{"formula": "amorphous ternary oxide containing gallium and zinc in a mole ratio of 1 to 5", "case": "nearest metal to an H on metal at an O vacancy holding one H (charge +1)", "xc": "r2SCAN meta-GGA", "remark": "such values missed their lab check; a learned potential made the glass; some sites include a lasting rearrangement of the glass", "size of the quadrupole coupling C_Q of ⁶⁷Zn (mean over 12 sites where that is Zn) [MHz]": 18.7, "size of the quadrupole coupling C_Q of ⁶⁷Zn (lowest of 12 sites where that is Zn) [MHz]": 3.9, "size of the quadrupole coupling C_Q of ⁶⁷Zn (highest of 12 sites where that is Zn) [MHz]": 32.1, "scatter (1σ) of the size of the quadrupole coupling C_Q of ⁶⁷Zn (over 12 sites where that is Zn) [MHz]": 7.3, "size of the quadrupole coupling C_Q of ⁷¹Ga (mean over 10 sites where that is Ga) [MHz]": 13.0, "size of the quadrupole coupling C_Q of ⁷¹Ga (lowest of 10 sites where that is Ga) [MHz]": 7.2}
{"formula": "amorphous In-Ga-Zn-O (In:Ga:Zn = 1:4:1)", "case": "metal with a share of the trapped electrons at an O vacancy holding one H (charge -1; with two electrons trapped on metals)", "xc": "LAK on r²SCAN geometries", "remark": "such values missed their lab check; a learned potential made the glass; some sites may ionize in a larger cell; some sites include a lasting rearrangement of the glass; most sites are probably less stable than at charge +1", "size of the quadrupole coupling C_Q of ⁶⁷Zn (mean over 4 sites where that is Zn) [MHz]": 21.8, "size of the quadrupole coupling C_Q of ⁶⁷Zn (lowest of 4 sites where that is Zn) [MHz]": 12.3, "size of the quadrupole coupling C_Q of ⁶⁷Zn (highest of 4 sites where that is Zn) [MHz]": 37.0, "scatter (1σ) of the size of the quadrupole coupling C_Q of ⁶⁷Zn (over 4 sites where that is Zn) [MHz]": 11.8, "size of the quadrupole coupling C_Q of ⁷¹Ga (mean over 31 sites where that is Ga) [MHz]": 25.8, "size of the quadrupole coupling C_Q of ⁷¹Ga (lowest of 31 sites where that is Ga) [MHz]": 9.1}
{"formula": "amorphous ternary oxide containing indium and zinc in a mole ratio of 1 to 5", "case": "metal atom (of those within 4 Å) whose 1s level changes most at an O vacancy (charge +2)", "xc": "r2SCAN meta-GGA", "remark": "such values missed their lab check; a learned potential made the glass; some sites aren't minima in HSE06; some sites include a lasting rearrangement of the glass", "size of the quadrupole coupling C_Q of ⁶⁷Zn (mean over 24 sites where that is Zn) [MHz]": 43.9, "size of the quadrupole coupling C_Q of ⁶⁷Zn (lowest of 24 sites where that is Zn) [MHz]": 11.9, "size of the quadrupole coupling C_Q of ⁶⁷Zn (highest of 24 sites where that is Zn) [MHz]": 58.7, "scatter (1σ) of the size of the quadrupole coupling C_Q of ⁶⁷Zn (over 24 sites where that is Zn) [MHz]": 14.4, "size of the quadrupole coupling C_Q of ⁶⁷Zn (mean over the 16 sites where it's bonded to 3 O) [MHz]": 52.6, "size of the quadrupole coupling C_Q of ⁶⁷Zn (mean over the 8 sites where it's bonded to 4 O) [MHz]": 26.6}
{"formula": "amorphous In-Zn oxide (In:Zn = 1:3)", "case": "metal atom (of those within 4 Å) whose 1s level changes most at an O vacancy (charge +2)", "xc": "HSE06 on r²SCAN geometries", "remark": "such values missed their lab check; a learned potential made the glass; some sites include a lasting rearrangement of the glass", "size of the quadrupole coupling C_Q of ⁶⁷Zn (mean over 31 sites where that is Zn) [MHz]": 42.2, "size of the quadrupole coupling C_Q of ⁶⁷Zn (lowest of 31 sites where that is Zn) [MHz]": 15.1, "size of the quadrupole coupling C_Q of ⁶⁷Zn (highest of 31 sites where that is Zn) [MHz]": 63.8, "scatter (1σ) of the size of the quadrupole coupling C_Q of ⁶⁷Zn (over 31 sites where that is Zn) [MHz]": 16.0, "size of the quadrupole coupling C_Q of ⁶⁷Zn (mean over the 18 sites where it's bonded to 3 O) [MHz]": 54.8, "size of the quadrupole coupling C_Q of ⁶⁷Zn (mean over the 13 sites where it's bonded to 4 O) [MHz]": 24.8}
{"formula": "amorphous In-Ga-Zn-O (In:Ga:Zn = 5:1:6)", "case": "metal atom (of those within 4 Å) whose 1s level changes most at an O vacancy (charge +2)", "xc": "LAK on r²SCAN geometries", "remark": "such values missed their lab check; a learned potential made the glass; some sites include a lasting rearrangement of the glass", "size of the quadrupole coupling C_Q of ⁶⁷Zn (mean over 14 sites where that is Zn) [MHz]": 37.7, "size of the quadrupole coupling C_Q of ⁶⁷Zn (lowest of 14 sites where that is Zn) [MHz]": 15.8, "size of the quadrupole coupling C_Q of ⁶⁷Zn (highest of 14 sites where that is Zn) [MHz]": 58.4, "scatter (1σ) of the size of the quadrupole coupling C_Q of ⁶⁷Zn (over 14 sites where that is Zn) [MHz]": 16.4, "size of the quadrupole coupling C_Q of ⁶⁷Zn (mean over the 5 sites where it's bonded to 3 O) [MHz]": 54.1, "size of the quadrupole coupling C_Q of ⁶⁷Zn (mean over the 8 sites where it's bonded to 4 O) [MHz]": 30.1}
{"formula": "amorphous In-Ga-Zn-O (In:Ga:Zn = 2:2:1)", "case": "metal atom (of those within 4 Å) whose 1s level changes most at interstitial H (charge +1)", "xc": "LAK on r²SCAN geometries", "remark": "such values missed their lab check; a learned potential made the glass; some sites include a lasting rearrangement of the glass", "size of the quadrupole coupling C_Q of ⁶⁷Zn (mean over 11 sites where that is Zn) [MHz]": 24.4, "size of the quadrupole coupling C_Q of ⁶⁷Zn (lowest of 11 sites where that is Zn) [MHz]": 12.9, "size of the quadrupole coupling C_Q of ⁶⁷Zn (highest of 11 sites where that is Zn) [MHz]": 35.2, "scatter (1σ) of the size of the quadrupole coupling C_Q of ⁶⁷Zn (over 11 sites where that is Zn) [MHz]": 6.6}
{"formula": "amorphous ternary oxide containing indium and zinc in a mole ratio of 1 to 1", "case": "nearest metal to an H on metal at interstitial H (charge -1)", "xc": "HSE06 on r²SCAN geometries", "remark": "such values missed their lab check; a learned potential made the glass; some sites may ionize in a larger cell; some sites include a lasting rearrangement of the glass; most sites probably have a lower form", "size of the quadrupole coupling C_Q of ⁶⁷Zn (mean over 18 sites where that is Zn) [MHz]": 17.3, "size of the quadrupole coupling C_Q of ⁶⁷Zn (lowest of 18 sites where that is Zn) [MHz]": 8.8, "size of the quadrupole coupling C_Q of ⁶⁷Zn (highest of 18 sites where that is Zn) [MHz]": 35.3, "scatter (1σ) of the size of the quadrupole coupling C_Q of ⁶⁷Zn (over 18 sites where that is Zn) [MHz]": 6.3, "size of the quadrupole coupling C_Q of ⁶⁷Zn (mean over the 14 sites where it's bonded to 3 O and 1 H) [MHz]": 17.7, "size of the quadrupole coupling C_Q of ⁶⁷Zn (mean over the 4 sites where it's bonded to 4 O and 1 H) [MHz]": 15.6}
{"formula": "amorphous In-Ga-Zn oxide (In:Ga:Zn = 5:1:3)", "case": "metal atom (of those within 4 Å) whose 1s level changes most at interstitial H (charge +1)", "xc": "HSE06 on r²SCAN geometries", "remark": "such values missed their lab check; a learned potential made the glass; some sites aren't minima in HSE06; some sites include a lasting rearrangement of the glass", "size of the quadrupole coupling C_Q of ⁶⁷Zn (mean over 8 sites where that is Zn) [MHz]": 25.8, "size of the quadrupole coupling C_Q of ⁶⁷Zn (lowest of 8 sites where that is Zn) [MHz]": 17.4, "size of the quadrupole coupling C_Q of ⁶⁷Zn (highest of 8 sites where that is Zn) [MHz]": 46.4, "scatter (1σ) of the size of the quadrupole coupling C_Q of ⁶⁷Zn (over 8 sites where that is Zn) [MHz]": 10.7}